Calculated properties

amorphous WO3 with 4.1 OH per nm² (a model of tungsten's native oxide), carrying the product of Mo(PhEt)2 → Mo(PhEt)* + PhEt, reaction Mo(PhEt)* + H2 → MoH(PhEt)* + H* (with that H on an atom that held the fragment), 1.46 nm² supercell, gas pressure 10 Pa; transition-state theory on HSE06-D3(BJ)//r²SCAN+rVV10 (remark: not checked against measurements; a higher saddle may lie on the way; a lower path may exist; a spin crossing wasn't calculated; one patch of a glass that a learned potential made; the path runs on past a lower product; the precursor's own reaction is doubtful; the product can fall back, so it assumes a further step that takes 1 s; with estimated vibrations); log10 of the net turnover frequency in s⁻¹ at 150 °C, neglecting competing reactions: -13.8; log10 of the net turnover frequency in s⁻¹ at 250 °C, neglecting competing reactions: -13.0; log10 of the net turnover frequency in s⁻¹ at 350 °C, neglecting competing reactions: -12.5; log10 of the net turnover frequency in s⁻¹ at 450 °C, neglecting competing reactions: -12.1
clean Mo(110), reaction MoO2Cl2 → MoO2Cl2* (between the inhibitors) at a full inhibitor layer of octylphosphonic acid (bound by OctPO3H2 → PC8H18O3* + ½ H2; 5.9 per nm²), less one molecule per cell,, 1.54 nm² supercell, gas pressure 10 Pa; transition-state theory on rev-vdW-DF2//r²SCAN+rVV10 (remark: not checked against measurements; a product has no bond to the surface, and might desorb; from a constrained structure, not a true saddle; other bonds change too; the reference layer relaxed to a lower form; the top may be a constrained point on the way into the layer; with estimated vibrations); log10 of the net turnover frequency in s⁻¹ at 250 °C, neglecting competing reactions: -8.1; log10 of the net turnover frequency in s⁻¹ at 400 °C, neglecting competing reactions: -6.5; log10 of the net turnover frequency in s⁻¹ at 550 °C, neglecting competing reactions: -5.4
amorphous Al2O3 film surface with an areal OH density of 7.2/nm², reaction O-[C3H9Si]* + WOCl4 → O-WOCl3* + [C3H9Si]Cl at a full inhibitor layer of (dimethylamino)trimethylsilane (bound by SiMe3(NMe2) + H* → SiC3H9* + C2H7N; 2.7 per nm²), less one molecule per cell,, 1.11 nm² supercell, gas pressure 10 Pa; transition-state theory on ωB97M-V//r²SCAN+rVV10 (remark: not checked against measurements; one patch of a glass that a learned potential made; the slab has a lower form; with estimated vibrations); log10 of the net turnover frequency in s⁻¹ at 250 °C, neglecting competing reactions: -0.5; log10 of the net turnover frequency in s⁻¹ at 400 °C, neglecting competing reactions: -0.2; log10 of the net turnover frequency in s⁻¹ at 550 °C, neglecting competing reactions: -0.3
clean Ru(0001), reaction Ru(EtCp)2 → C14H17Ru* + H* (by C-H scission; Ru(EtCp)2 = bis(ethylcyclopentadienyl)ruthenium) at a full inhibitor layer of p-toluidine (bound by toluidine → C7H8N* + ½ H2; 1.9 per nm²), less one molecule per cell,, 1.57 nm² supercell, gas pressure 10 Pa; transition-state theory on rev-vdW-DF2//r²SCAN+rVV10 (remark: not checked against measurements; a higher saddle may lie on the way; assumes that the H is carried off; with estimated vibrations); log10 of the net turnover frequency in s⁻¹ at 150 °C, neglecting competing reactions: 0.2; log10 of the net turnover frequency in s⁻¹ at 250 °C, neglecting competing reactions: 2.6; log10 of the net turnover frequency in s⁻¹ at 350 °C, neglecting competing reactions: 3.9
amorphous HfO2 film surface with an areal OH density of 6.7/nm², reaction O-H* + Y(MeCp)3 → O-Y(MeCp)2* + MeCpH (Y(MeCp)3 = tris(methylcyclopentadienyl)yttrium) at a full inhibitor layer of (dimethylamino)trimethylsilane (bound by SiMe3(NMe2) + H* → SiC3H9* + C2H7N; 2.5 per nm²), 1.19 nm² supercell, gas pressure 10 Pa; transition-state theory on optB88-vdW//r²SCAN+rVV10 (remark: not checked against measurements; a surface atom is drawn up, over an unknown barrier; an unconfirmed saddle; one patch of a glass that a learned potential made; with estimated vibrations); log10 of the net turnover frequency in s⁻¹ at 150 °C, neglecting competing reactions: -16.6; log10 of the net turnover frequency in s⁻¹ at 250 °C, neglecting competing reactions: -14.0; log10 of the net turnover frequency in s⁻¹ at 350 °C, neglecting competing reactions: -12.3
Cu2O(100) with a bridging-OH density of 5.6 nm⁻² (copper native-oxide model), holding the O-MoO2Br* left when MoO2Br2 reacts with O-H* and releases HBr, reaction MoO2Br* + H2 → MoHOBr(OH)*, 1.43 nm² supercell, gas pressure 10 Pa; transition-state theory on optB88-vdW//r²SCAN+rVV10 (remark: not checked against measurements; a lower path may exist; the path was followed in a higher electronic state; the product can fall back, so it assumes a further step that takes 1 s; with estimated vibrations); log10 of the net turnover frequency in s⁻¹ at 150 °C, neglecting competing reactions: -17.8; log10 of the net turnover frequency in s⁻¹ at 250 °C, neglecting competing reactions: -16.5; log10 of the net turnover frequency in s⁻¹ at 350 °C, neglecting competing reactions: -15.7; log10 of the net turnover frequency in s⁻¹ at 450 °C, neglecting competing reactions: -15.1
NiSi(010) (bare, space group Pnma, shortest axis b), reaction MoCl5 → MoCl4* + Cl* at a full inhibitor layer of (dimethylamino)trimethylsilane (bound by SiMe3(NMe2) → SiC5H14N* + ½ H2; 0.9 per nm²), 1.13 nm² supercell, gas pressure 10 Pa; transition-state theory on r²SCAN+rVV10 (remark: not checked against measurements; an unconfirmed saddle; the product can fall back, so it assumes a further step that takes 1 s; the slab has a lower form; with estimated vibrations); log10 of the net turnover frequency in s⁻¹ at 250 °C, neglecting competing reactions: -0.8; log10 of the net turnover frequency in s⁻¹ at 400 °C, neglecting competing reactions: -0.6; log10 of the net turnover frequency in s⁻¹ at 550 °C, neglecting competing reactions: -0.5
β-Si3N4(0001) with 6.0 OH and 6.0 NH per nm², carrying the product of Mo(cht)(CO)3 → Mo(cht)(CO)2* + CO, reaction Mo(cht)(CO)2* + H2 → MoH(CO)2(cht·H)*, 1.50 nm² supercell, gas pressure 10 Pa; transition-state theory on rev-vdW-DF2//r²SCAN+rVV10 (remark: not checked against measurements; an approximate top, which may be no true saddle; the precursor's own reaction is doubtful; the product can fall back, so it assumes a further step that takes 1 s; the slab has a lower form; with estimated vibrations); log10 of the net turnover frequency in s⁻¹ at 150 °C, neglecting competing reactions: -23.4; log10 of the net turnover frequency in s⁻¹ at 250 °C, neglecting competing reactions: -21.1; log10 of the net turnover frequency in s⁻¹ at 350 °C, neglecting competing reactions: -19.5; log10 of the net turnover frequency in s⁻¹ at 450 °C, neglecting competing reactions: -18.4